{"compound": "Hf1 Pb2 S6 Th1", "space_group": "P21/c", "system": "(0 1 0)-oriented surface", "method": "DFT-r2SCAN", "surface energy [J/m2]": 0.55}
{"compound": "N2 S1 Ti3", "space_group": "P63/mmc", "system": "(10-12)-oriented surface", "method": "DFT-r2SCAN", "surface energy [J/m2]": 1.40}
{"compound": "Y4Sb3O", "space_group": "I-42d", "system": "(101) surface", "method": "DFT-r2SCAN", "surface energy [J/m2]": 0.86}
{"compound": "As6 Ga28 N1 P21", "space_group": "R3", "system": "(10-10)-oriented surface", "method": "DFT-r2SCAN", "remark": "may be polar", "surface energy [J/m2]": 1.08}
{"compound": "Br4 K2 Sr1", "space_group": "Pbam", "system": "(1 1 1)-oriented surface", "method": "DFT-r2SCAN", "surface energy [J/m2]": 0.22}
{"compound": "Cu3 La2 O6", "space_group": "Cmmm", "system": "(0 1 0)-oriented surface", "method": "DFT-PBEsol", "surface energy [J/m2]": 0.30}
{"compound": "Be2 Se1 Te1", "space_group": "Cmmm", "system": "(0 0 1)-oriented surface", "method": "r²SCAN+rVV10", "surface energy [J/m2]": 0.51}
{"compound": "PdCu3N", "space_group": "Pm-3m", "system": "(111) surface", "method": "DFT-r2SCAN", "surface energy [J/m2]": 1.60}
{"compound": "ZnBe15Se16", "space_group": "C2/m", "system": "(010) surface", "method": "DFT-r2SCAN", "remark": "perhaps lowered by a distortion", "surface energy [J/m2]": 0.00}
{"compound": "Cu4BeSi2S7", "space_group": "Cc", "system": "(010) surface", "method": "DFT-r2SCAN", "surface energy [J/m2]": 0.44}
{"compound": "O6 Ta1 Ti2", "space_group": "P42/mnm", "system": "(1 1 0)-oriented surface", "method": "DFT-r2SCAN", "surface energy [J/m2]": 0.75}
{"compound": "Si1 W1", "space_group": "Pnma", "system": "(0 1 0)-oriented surface", "method": "DFT-r2SCAN", "surface energy [J/m2]": 2.60}
{"compound": "B4 Cr5", "space_group": "P42/mmc", "system": "(1 1 3)-oriented surface, treated as non-magnetic", "method": "DFT-PBEsol", "surface energy [J/m2]": 3.39}
{"compound": "Hf2WSi2", "space_group": "P4/mbm", "system": "(201) surface", "method": "DFT-r2SCAN", "surface energy [J/m2]": 2.32}
{"compound": "Cu1 Ru15 Ti16", "space_group": "Fm-3m", "system": "(3 3 1)-oriented surface", "method": "DFT-r2SCAN", "surface energy [J/m2]": 2.85}
{"compound": "B2 S1 Si1", "space_group": "I-42d", "system": "(1 0 1)-oriented surface", "method": "DFT-r2SCAN", "surface energy [J/m2]": 1.34}
{"compound": "As1 Bi8 In3 Ir1 O28 Ta3", "space_group": "P1", "system": "(0 1 0)-oriented surface", "method": "DFT-r2SCAN", "remark": "may be polar", "surface energy [J/m2]": 0.88}
{"compound": "Al3 Co2 La1", "space_group": "P6/mmm", "system": "(10-10)-oriented surface", "method": "DFT-r2SCAN", "surface energy [J/m2]": 1.36}
{"compound": "Lu2ZrWRu4", "space_group": "R-3m", "system": "(01-18) surface", "method": "DFT-r2SCAN", "surface energy [J/m2]": 2.10}
{"compound": "B1 Ni14 Pd2", "space_group": "I4/mmm", "system": "(1 1 1)-oriented surface", "method": "DFT-r2SCAN", "surface energy [J/m2]": 1.97}
{"compound": "Al1 Ca4 Ga2 O10 Sc1", "space_group": "P21/c", "system": "(0 1 0)-oriented surface", "method": "DFT-PBEsol", "surface energy [J/m2]": 1.18}
{"compound": "HgCd3Ta4O14", "space_group": "Pmna", "system": "(111) surface", "method": "DFT-r2SCAN", "remark": "may be polar", "surface energy [J/m2]": 1.39}
{"compound": "CsV3O6", "space_group": "P21/m", "system": "(001) surface", "method": "DFT-r2SCAN", "surface energy [J/m2]": 0.27}
{"compound": "LiBa2Ag16", "space_group": "R3m", "system": "(01-12) surface", "method": "DFT-r2SCAN", "surface energy [J/m2]": 0.82}